crystal; symmetry; case; theory; remark; surface energy [J/m2]
Ti5Ru6Sb; Immm; (001) surface, 19.6 Å film; r2SCAN meta-GGA; -; 2.9
SrCa4Au2; P21/m; (100) surface, 7.6 Å film; DFT-LDA; doubtful: it includes the strain energy of another functional's geometry; 0.7